Calculated properties

ordered In$_{0.8}$Al$_{0.2}$P$_{0.2}$Sb$_{0.8}$ (space group Cm, #8), neutral Al on the In site (site 4 of 4), supercell of 30 atoms by DFT (r2SCAN) => mean outward displacement of first-shell atoms from the defect site -0.126 Å, displacement d$_{max}$ of the most displaced host atom 0.136 Å